With optB88-vdW//rev-vdW-DF2, we obtain for the decomposition SiF4* → SiF3* + F* over Si-terminated IrSi(011), indexed with b < a < c (remark: the same calculation in rev-vdW-DF2 missed its lab check) an intrinsic activation energy of the surface step, from the adsorbed reactant of 0.65 eV and a transition-state energy referenced to the vapour-phase reactant of 0.33 eV.

Calculations on the reaction OH(surface) + 1/2 F2(g) → F(surface) + 1/2 O2(g) + 1/2 H2(g) on α-cristobalite SiO2(101) with a single-silanol density of 4.9 nm⁻², after 0.6 nm⁻² of OH were swapped for F (simulation cell with a 1.63 nm² cross-section parallel to the surface) with HSE06//r2SCAN+rVV10 (remark: not checked against measurements) yield a mean energy of reaction for building up this coverage from zero of -0.68 eV.

With PBE0-D3(BJ)//ωB97X-D3(BJ), we obtain for the gas-phase dissociative electron attachment e⁻ + BMe2(OtBu) → BMe(OtBu) + CH3⁻ (remark: not checked against measurements) a 0 K thermochemical threshold energy of 4.17 eV.

Calculations on an O atom (neighbours Zn at 1.98 Å (which has 4 O), Zn at 2.07 Å (5 O), Zn at 2.08 Å (4 O), In at 2.22 Å (5 O); H at 2.21 Å; 2.21 Å from the defect) at interstitial H (charge 0; as H on metal; nearest metals Zn at 1.7 Å, Zn at 2.0 Å, Zn at 2.2 Å, Zn at 2.7 Å and Zn at 2.8 Å) in amorphous ternary oxide containing indium and zinc in a mole ratio of 1 to 3 with r2SCAN (remark: a learned potential made the glass; the structure isn't a minimum in HSE06; this form is never the stable one in HSE06) yield an atomic s spin population ρs in the PAW sphere of 0.007 electrons and a p contribution to the atom's net spin in its projector augmented-wave (PAW) sphere of 0.149 electrons.

With r2SCAN ΔSCF on r2SCAN+rVV10 geometries, we obtain for an N atom (in C12H29N3Ta; bonded to C and Ta) of reacted Ta(NtBu)(NEt2)3 (split into C12H29N3Ta (on Si and Ti) and C4H10N (on Si and Ti)) on bare C54-TiSi2(001) (coverage 0.64 per nm²) (remark: not checked against measurements; the thin slab distorts; the surface is metastable, as it has a lower form; other products may be lower) a core-level N 1s binding-energy shift (relative to N bonded to C and Ta in gaseous Ta(NtBu)(NEt2)3, after adding the adsorbate-free surface's work function) of -1.25 eV, an initial-state part of the N 1s shift (relative to N bonded to C and Ta in gaseous Ta(NtBu)(NEt2)3, after adding the adsorbate-free surface's work function) of 0.72 eV and a final-state (screening) part of the N 1s shift (relative to N bonded to C and Ta in gaseous Ta(NtBu)(NEt2)3, after adding the adsorbate-free surface's work function) of -1.97 eV.

Calculations on a C atom (bonded to 3 H and C; one of 2 alike) of intact adsorbed Ru(EtCp)2 on pristine am-InGaZnO4 surface (adsorbate coverage of 0.86 per nm²) with r2SCAN ΔSCF on r2SCAN+rVV10 geometries (remark: its lab check passed, but had no case like this; one small patch, and a learned potential made the glass; a bond of the surface opens) yield a C 1s BE (vs. E_vac of the adsorbate-free surface, one-point calibration to experiment) of 290.98 eV.

Calculations on Si [Fd-3m] (in shear on (110) along [1-10], other stresses relaxed) with r2SCAN (remark: on a k-mesh that may miss the band edges) yield a calculated energy gap Eg at a shearing strain of 17.5% of 0.00 eV, a calculated energy gap Eg at a shearing strain of 21% of 0.00 eV, a calculated energy gap Eg at a shearing strain of 24.5% of 0.00 eV, a calculated energy gap Eg at a shearing strain of 28% of 0.00 eV, a calculated energy gap Eg at a shearing strain of 31.5% of 0.00 eV and a calculated energy gap Eg at a shearing strain of 35% of 0.00 eV.

With r2SCAN+rVV10, we obtain for wurtzite AlN with 16.7% Y on the cation sublattice (0 GPa, Al40Y8N48 quasirandom supercell, single configuration) a basal-plane static dielectric constant at fixed strain of 9.15 and a static relative permittivity εr along c at constant strain of 11.35.